Calculated properties

Task: estimate the harmonic transition-state theory on RPBE//rev-vdW-DF2 result for the dissociation of adsorbed RhO(CH2CHCHCH2) into adsorbed Rh(CH2CHCHCH2) and O on Rh(211).
Answer: log10 of the forward rate constant in s⁻¹ (200 °C) 11.6, log10 of the forward rate constant in s⁻¹ (300 °C) 11.9, log10 of the forward rate constant in s⁻¹ (400 °C) 12.1 and log10 of the backward rate constant in s⁻¹ (300 °C, per site at unit coverages) 7.1

Q: What does optB88-vdW//rev-vdW-DF2 give for the elementary step MoCl2* + H* → MoCl* + HCl* on Mo(321) (remark: this method puts whole depositions too far uphill)?
A: The reaction energy (each species adsorbed separately) is 2.46 eV.

Task: estimate the LAK result for D8m pentamolybdenum trisilicide (remark: not checked against measurements).
Answer: Fermi surface area summed over both spins 18.8 Å⁻², mean Fermi velocity 3.99 ×10⁵ m/s and density of states at the Fermi level 0.453 states/(eV atom)

Q: What does HSE06 on r2SCAN geometries give for an O atom (bonded to 2 In and 1 Ga; 3.87 Å from the defect) at an O vacancy holding two H (charge +2; as one H on metal and a hydroxyl; the missing O was bonded to 1 Ga and 2 Zn; nearest metals Ga at 1.8 Å, Zn at 2.5 Å, Zn at 2.8 Å, In at 3.1 Å and Ga at 3.7 Å) in amorphous InGaZnO4 of low density (4.75 g/cm³) (remark: such values missed their lab check; a learned potential made the glass)?
A: The quadrupole coupling C_Q of ¹⁷O is -4.52 MHz.